Formula; Symmetry; Case; Method; Remark; Electrical resistivity as a 5 nm thin film at 295 K [uOhm cm]; Electrical resistivity as a 10 nm thin film at 295 K [uOhm cm]; Electrical resistivity as a 20 nm thin film at 295 K [uOhm cm]; Electrical resistivity as a 50 nm thin film at 295 K [uOhm cm]
C14 YOs2; -; no grain boundaries, completely diffuse surface scattering, orientation average; PBEsol + a Boltzmann size-effect model; "not checked against measurements; its bulk resistivity comes from a calculation that missed its lab check; the phonons aren't converged; the lattice has imaginary phonons at 295 K in one or more functionals; the mean free path is too short for Boltzmann transport to be reliable"; 84.6; 78.8; 76.1; 74.5
MoCo2B4; Immm; no grain boundaries, completely diffuse surface scattering, orientation average; RPBE + a Boltzmann size-effect model; "not checked against measurements; its bulk resistivity comes from a calculation that missed its lab check"; 28.2; 20.7; 16.7; 14.1